Calculated properties

Within ωB97X-D3(BJ), gaseous SOBr⁺ (singlet, cation of: bromooxosulfur) is found to have a sulfur–oxygen distance of 1.416 Å, a sulfur–bromine distance of 2.077 Å and a Br-S-O bond angle of 113 deg. Within ωB97X-D3(BJ), gaseous SOCl⁻ (triplet, anion of: chlorooxosulfur) (remark: a ground state's spin is unsure) is found to have a sulfur–oxygen distance of 1.500 Å, a sulfur–chlorine distance of 2.880 Å and a Cl-S-O bond angle of 179 deg. Within ωB97X-D3(BJ), gaseous SO⁺ (doublet, cation of: sulfur monoxide) is found to have a sulfur–oxygen distance of 1.413 Å. Within ωB97X-D3(BJ), gaseous SO3 (name: sulfur trioxide) is found to have a centre-to-ligand S–O distance of 1.419 Å and an oxygen–sulfur–oxygen angle of 120 deg.